DFT results

HSE06+D3(BJ) predicts that Pd3Se4 [R-3m] has a near-Fermi-level density of states (DOS, window half-width ≈ 0.4 eV) of 0.297 states/eV per atom.